DFT results

r2SCAN meta-GGA gives Nb₂Ti₂BiSb in I4mm, #107 a DOS within ~0.2 eV of EF of 0.700 states/eV per atom, a Hill shear modulus of 30.12 GPa, a Hill-averaged Young's modulus of 82.02 GPa, an elastic stiffness coefficient c11 of 118.9 GPa, an elastic stiffness coefficient c12 of 67.07 GPa and an elastic stiffness coefficient c13 of 88.08 GPa.